Simulation summary

crystal  symmetry  theory  result  lab value
AgAuF4  Fddd  r2SCAN shifted to the HSE06 gap  refractive index n (λ → ∞) 1.82; clamped-ion dielectric permittivity ε(∞) 3.32; refractive index at 589 nm 1.91; optical birefringence (λ → ∞) 0.329; optical birefringence at 589 nm 0.407; Abbe number 9.4  -
NaBC  P-6m2  r2SCAN shifted to the HSE06 gap  refractive index n (λ → ∞) 2.68; clamped-ion dielectric permittivity ε(∞) 7.16; refractive index at 589 nm 3.45; optical birefringence (λ → ∞) 0.896; optical birefringence at 589 nm 1.868; direct absorption edge (α = 1 μm⁻¹) 1.91 eV  -
WTeSe  P-3m1  r2SCAN+rVV10 shifted to the HSE06 gap  refractive index n (λ → ∞) 3.69; clamped-ion dielectric permittivity ε(∞) 13.6; refractive index at 589 nm 4.34; optical birefringence (λ → ∞) 0.744; optical birefringence at 589 nm 1.105; direct absorption edge (α = 1 μm⁻¹) 1.54 eV  -
Rb2Y2PaTe6  C2/m  r2SCAN+rVV10 shifted to the HSE06 gap  refractive index n (λ → ∞) 2.31; clamped-ion dielectric permittivity ε(∞) 5.32; refractive index at 589 nm 2.48; optical birefringence (λ → ∞) 0.179; optical birefringence at 589 nm 0.277; direct absorption edge (α = 1 μm⁻¹) 2.25 eV  -
Sr2Ga2SiO7  P21  r2SCAN shifted to the HSE06 gap  refractive index n (λ → ∞) 1.70; clamped-ion dielectric permittivity ε(∞) 2.87; refractive index at 589 nm 1.71; optical birefringence (λ → ∞) 0.020; optical birefringence at 589 nm 0.021; Abbe number 54  -
LiBr·H2O  Cmcm  r2SCAN shifted to the HSE06 gap  refractive index n (λ → ∞) 1.69; clamped-ion dielectric permittivity ε(∞) 2.85; refractive index at 589 nm 1.71; optical birefringence (λ → ∞) 0.029; optical birefringence at 589 nm 0.028; Abbe number 42  -
VSb4O12  P1  r2SCAN+U shifted to the HSE06 gap  refractive index n (λ → ∞) 2.05; clamped-ion dielectric permittivity ε(∞) 4.21; refractive index at 589 nm 2.12; optical birefringence (λ → ∞) 0.085; optical birefringence at 589 nm 0.101; Abbe number 19  -
C16H10Se4  P21/c  r2SCAN+rVV10 shifted to the HSE06 gap  refractive index n (λ → ∞) 2.19; clamped-ion dielectric permittivity ε(∞) 4.79; refractive index at 589 nm 2.38; optical birefringence (λ → ∞) 0.523; optical birefringence at 589 nm 0.773; direct absorption edge (α = 1 μm⁻¹) 1.90 eV  -
NaAgZrSe3  P2_1/m  r2SCAN shifted to the HSE06 gap  refractive index n (λ → ∞) 2.82; clamped-ion dielectric permittivity ε(∞) 7.97; refractive index at 589 nm 3.41; optical birefringence (λ → ∞) 0.260; optical birefringence at 589 nm 0.619; direct absorption edge (α = 1 μm⁻¹) 1.68 eV  -
Ag5SiO4  Pnnm  r2SCAN shifted to the HSE06 gap  refractive index n (λ → ∞) 2.48; clamped-ion dielectric permittivity ε(∞) 6.16; refractive index at 589 nm 3.04; optical birefringence (λ → ∞) 0.082; optical birefringence at 589 nm 0.585; direct absorption edge (α = 1 μm⁻¹) 2.07 eV  -
RhSnSbO6  P4_2nm  r2SCAN shifted to the HSE06 gap  refractive index n (λ → ∞) 2.16; clamped-ion dielectric permittivity ε(∞) 4.67; refractive index at 589 nm 2.23; optical birefringence (λ → ∞) 0.183; optical birefringence at 589 nm 0.205; Abbe number 22  -
FrCuO  Cmcm  r2SCAN+rVV10 shifted to the HSE06 gap  refractive index n (λ → ∞) 2.01; clamped-ion dielectric permittivity ε(∞) 4.05; refractive index at 589 nm 2.24; optical birefringence (λ → ∞) 0.351; optical birefringence at 589 nm 0.777; direct absorption edge (α = 1 μm⁻¹) 1.94 eV  -
NaZnHSe  R-3m  r2SCAN shifted to the HSE06 gap  refractive index n (λ → ∞) 2.13; clamped-ion dielectric permittivity ε(∞) 4.54; refractive index at 589 nm 2.23; optical birefringence (λ → ∞) 0.151; optical birefringence at 589 nm 0.181; Abbe number 16  -
C11H7ClN4O  P-1  r2SCAN+rVV10 shifted to the HSE06 gap  refractive index n (λ → ∞) 1.88; clamped-ion dielectric permittivity ε(∞) 3.52; refractive index at 589 nm 1.97; optical birefringence (λ → ∞) 0.585; optical birefringence at 589 nm 0.717; Abbe number 11  -
Cs3La3US8  R-3m  r2SCAN+rVV10 shifted to the HSE06 gap  refractive index n (λ → ∞) 2.02; clamped-ion dielectric permittivity ε(∞) 4.07; refractive index at 589 nm 2.09; optical birefringence (λ → ∞) 0.128; optical birefringence at 589 nm 0.166; direct absorption edge (α = 1 μm⁻¹) 2.58 eV  -
K2Pb3F8  C2/m  r2SCAN shifted to the HSE06 gap  refractive index n (λ → ∞) 1.59; clamped-ion dielectric permittivity ε(∞) 2.53; refractive index at 589 nm 1.62; optical birefringence (λ → ∞) 0.042; optical birefringence at 589 nm 0.046; Abbe number 33  -
Rb2RuBr6  Fm-3m  r2SCAN+rVV10 shifted to the HSE06 gap  refractive index n (λ → ∞) 2.30; clamped-ion dielectric permittivity ε(∞) 5.27; refractive index at 589 nm 2.08; direct absorption edge (α = 1 μm⁻¹) 1.62 eV; theoretical energy difference ΔE (absorption onset minus band gap) 0.11 eV; direct absorption edge (α = 10 μm⁻¹) 1.62 eV  -
Rb3ZnB5O10  P2_1/c  r2SCAN shifted to the HSE06 gap  refractive index n (λ → ∞) 1.54; clamped-ion dielectric permittivity ε(∞) 2.38; refractive index at 589 nm 1.55; optical birefringence (λ → ∞) 0.032; optical birefringence at 589 nm 0.034; Abbe number 71  -
Li2PdP4O12  P-1  r2SCAN shifted to the HSE06 gap  refractive index n (λ → ∞) 1.64; clamped-ion dielectric permittivity ε(∞) 2.68; refractive index at 589 nm 1.66; optical birefringence (λ → ∞) 0.129; optical birefringence at 589 nm 0.145; Abbe number 47  -
Cd(SeH)Br  C2/m  r2SCAN+rVV10 shifted to the HSE06 gap  refractive index n (λ → ∞) 1.99; clamped-ion dielectric permittivity ε(∞) 3.97; refractive index at 589 nm 2.07; optical birefringence (λ → ∞) 0.096; optical birefringence at 589 nm 0.146; Abbe number 16  -
In12Ga4Ir2O15  Pnn2  r2SCAN shifted to the HSE06 gap  refractive index n (λ → ∞) 2.50; clamped-ion dielectric permittivity ε(∞) 6.25; refractive index at 589 nm 2.76; optical birefringence (λ → ∞) 0.158; optical birefringence at 589 nm 0.275; direct absorption edge (α = 1 μm⁻¹) 2.52 eV  -
α-FeF3  -  r2SCAN+U shifted to the HSE06 gap  refractive index n (λ → ∞) 1.58; clamped-ion dielectric permittivity ε(∞) 2.49; refractive index at 589 nm 1.60; optical birefringence (λ → ∞) 0.007; optical birefringence at 589 nm 0.008; Abbe number 32  refractive index = 1.54 (rhombohedral, single crystal, at 525 nm)
CsErS2  R-3m  r2SCAN+rVV10 shifted to the HSE06 gap  refractive index n (λ → ∞) 2.17; clamped-ion dielectric permittivity ε(∞) 4.72; refractive index at 589 nm 2.27; optical birefringence (λ → ∞) 0.048; optical birefringence at 589 nm 0.060; Abbe number 16  -
C13H19NO3  P2_1  r2SCAN+rVV10 shifted to the HSE06 gap  refractive index n (λ → ∞) 1.69; clamped-ion dielectric permittivity ε(∞) 2.84; refractive index at 589 nm 1.71; optical birefringence (λ → ∞) 0.152; optical birefringence at 589 nm 0.173; Abbe number 34  -
FrLaS2  R-3m  r2SCAN+rVV10 shifted to the HSE06 gap  refractive index n (λ → ∞) 2.16; clamped-ion dielectric permittivity ε(∞) 4.67; refractive index at 589 nm 2.26; optical birefringence (λ → ∞) 0.064; optical birefringence at 589 nm 0.076; Abbe number 15  -
Cs2Mn(SO4)F3  P2_1/c  r2SCAN+U shifted to the HSE06 gap  refractive index n (λ → ∞) 1.57; clamped-ion dielectric permittivity ε(∞) 2.46; refractive index at 589 nm 1.59; optical birefringence (λ → ∞) 0.050; optical birefringence at 589 nm 0.060; Abbe number 48  -
LiPmTe2  R-3m  r2SCAN+rVV10 shifted to the HSE06 gap  refractive index n (λ → ∞) 2.79; clamped-ion dielectric permittivity ε(∞) 7.76; refractive index at 589 nm 3.22; optical birefringence (λ → ∞) 0.118; optical birefringence at 589 nm 0.223; direct absorption edge (α = 1 μm⁻¹) 2.65 eV  -
Rb2InPuO6  Fm-3m  r2SCAN shifted to the HSE06 gap  refractive index n (λ → ∞) 2.28; clamped-ion dielectric permittivity ε(∞) 5.19; refractive index at 589 nm 2.49; direct absorption edge (α = 1 μm⁻¹) 2.76 eV; theoretical energy difference ΔE (absorption onset minus band gap) 0.15 eV; direct absorption edge (α = 10 μm⁻¹) 2.84 eV  -
C10H14N2O6  C2  r2SCAN+rVV10 shifted to the HSE06 gap  refractive index n (λ → ∞) 1.67; clamped-ion dielectric permittivity ε(∞) 2.78; refractive index at 589 nm 1.70; optical birefringence (λ → ∞) 0.223; optical birefringence at 589 nm 0.257; Abbe number 32  -
Cu2ZnHfS4  I-42m  r2SCAN shifted to the HSE06 gap  refractive index n (λ → ∞) 2.60; clamped-ion dielectric permittivity ε(∞) 6.77; refractive index at 589 nm 2.82; optical birefringence (λ → ∞) 0.063; optical birefringence at 589 nm 0.095; direct absorption edge (α = 1 μm⁻¹) 2.77 eV  -
RbZnScCl6  P-31c  r2SCAN+rVV10 shifted to the HSE06 gap  refractive index n (λ → ∞) 1.70; clamped-ion dielectric permittivity ε(∞) 2.89; refractive index at 589 nm 1.73; optical birefringence (λ → ∞) 0.020; optical birefringence at 589 nm 0.024; Abbe number 36  -
ordered Cs0.5Rb1.5AgBi  Pm  r2SCAN+rVV10 shifted to the HSE06 gap  refractive index n (λ → ∞) 2.75; clamped-ion dielectric permittivity ε(∞) 7.56; refractive index at 589 nm 3.94; optical birefringence (λ → ∞) 0.489; optical birefringence at 589 nm 1.136; direct absorption edge (α = 1 μm⁻¹) 1.82 eV  -